Q: What does PBEsol+D3(BJ) give for the (001) surface of alpha-cristobalite GeO2 (space group P41212) (7.2 Å film)?
A: The ionization potential (IP) is 8.0 eV.

Q: What does DFT (PBEsol) give for C substituting for N (C_{N}) (next to 3 Ti and 3 V) in VZrTiN3 (space group #156) (1 out of 12)?
A: The lattice parameter along the a axis is 3.046 Å, the lattice constant c is 7.388 Å, the mean dopant–neighbour distance over the 6 closest atoms is 2.057 Å and the lattice volume change on a per-atom basis is 0.538 %.

Q: What does DFT (PBE) give for Si substituting for Ga (next to 1 As and 3 P) in InGa2PAs2 (space group P3m1) (1 in 8) (remark: doubtful)?
A: The substitutional energy is 1.2 eV.

Q: What does rVV10 give for RuB2 (space group Pmmn)?
A: The mean density of states in a window of roughly ±0.2 eV centred on E_F is 0.217 states/eV per atom.

Task: estimate the DFT (PBEsol) result for the (110) surface of Ti2SnN3Br (space group P4/mmm) (6.5 Å film).
Answer: work function Φ 4.9 eV

Q: What does DFT (PBEsol) give for a neutral O monovacancy (V_{O}) (next to 1 Pb, 1 Sc and 1 Ta) in ScPb2TaO6 (space group #38) (30-atom supercell, referenced to the pure elements)?
A: The defect formation energy is 5.2 eV.

Task: estimate the DFT (PBEsol) result for the (11-20) surface of InGaAlP3 (space group P3m1) (5.9 Å film).
Answer: ionization potential (IP) 5.5 eV

Q: What does PBE+D3(BJ) give for an ultrathin sheet of ZrTiN2Cl2 (space group #25) (thickness of 2 layers)?
A: The cleaving energy is 0.3 J/m^2.

Task: estimate the DFT (PBE) result for the (11-20) surface of Pb4SnS2Se3 (space group R-3m) (8.6 Å film).
Answer: mean nearest-neighbour distance 2.781 Å, distance between the top and bottom atomic planes of the slab 6.531 Å and closest atom–atom distance 2.751 Å

Task: estimate the DFT (PBE) result for HfSnO4(001) (space group #13) (slab thickness = 10.6 Å).
Answer: mean nearest-neighbour distance 2.065 Å, distance between the top and bottom atomic planes of the slab 8.915 Å and closest atom–atom distance 2.061 Å

Task: estimate the DFT (PBEsol) result for TiMo3N4 (space group P-6m2).
Answer: mean density of states in a window of roughly ±0.4 eV centred on E_F 0.432 states/eV per atom

Task: estimate the DFT (PBEsol) result for Ti substituting for Ta in K2TaNbO6 (space group Pm) (1 in 4).
Answer: lattice parameter along the a axis 4.007 Å, lattice parameter b 3.970 Å, lattice constant c 7.968 Å, mean dopant–neighbour distance over the 6 closest atoms 1.993 Å and lattice volume change on a per-atom basis -0.453 %

Q: What does HSE03 give for a neutral Ta monovacancy (V_{Ta}) in monoclinic lanthanum tantalate (24 atoms per supercell)?
A: The calculated widest gap in the density of states around E_F is 2.468 eV, the calculated energy gap between occupied and unoccupied states is 2.015 eV, the total spin moment per cell is 1 μB and the highest spin magnetic moment among all atomic sites is 0.381 μB.

Q: What does DFT (PBEsol) give for neutral Cu on the Al site (Cu_{Al}) (next to 3 Al, 3 Cu, 1 Ir and 4 Mo) in Mo3IrCuAl3 (space group #156) (32-atom supercell, referenced to the pure elements)?
A: The defect formation energy is 0.8 eV.

Q: What does DFT (PBEsol) give for a neutral O monovacancy (V_{O}) (site 2 of 4) in NbTi3O8 (space group #10) (24 atoms per supercell)?
A: The average outward movement of the atoms coordinating the defect site is 0.257 Å and the displacement d_max of the most displaced host atom is 0.349 Å.

Q: What does DFT (PBEsol) give for In substituting for Sn (In_{Sn}) (site 1 of 2) in Sn3GeO8 (space group #12) (1 out of 12)?
A: The substitutional energy is 2.2 eV.